- wurtzite AlN in P63mc, Ga on Al's site next to Mg on Al's site, charge -1, atom: Mg with 4 N at 2.01 to 2.05 Å, part of the defect: r²SCAN net Bader charge on Mg in the ground state 1.61 e
- bare (110)-oriented tungsten surface, C atom (in C2H6N; bonded to 3 H and N; one of 2 alike) of the adsorbed product of the step Hf(NMe2)4 → Hf(NMe2)3* + NMe2*, coverage 0.88 per nm²: r2SCAN ΔSCF on r2SCAN+rVV10 geometries (remark: not checked against measurements; the product may have lower forms) core-level C 1s binding-energy shift (relative to C bonded to 3 H and N in gaseous Hf(NMe2)4, a mean over 8 such atoms, after adding the adsorbate-free surface's work function) -0.64 eV, initial-state part of the C 1s shift (relative to C bonded to 3 H and N in gaseous Hf(NMe2)4, a mean over 8 such atoms, after adding the adsorbate-free surface's work function) 1.83 eV, final-state (screening) part of the C 1s shift (relative to C bonded to 3 H and N in gaseous Hf(NMe2)4, a mean over 8 such atoms, after adding the adsorbate-free surface's work function) -2.47 eV